Compound  Space group  Case  Functional  DOS near E_F (about ±0.2 eV) [states/eV per atom]
hexagonal titanium(II) sulfide (TiS)  P-6m2  (11-20) face, 6.5 Å film  LDA  0.941